r²SCAN predicts that ordered TiIrSi0.5Ge0.5 (space group #11) (at 8 GPa) has a density of states N(E) averaged over approximately E_F ± 0.4 eV of 0.605 states/eV per atom. HSE12s gives TiIrSi (space group #62) a density of states N(E) averaged over approximately E_F ± 0.4 eV of 0.507 states/eV per atom.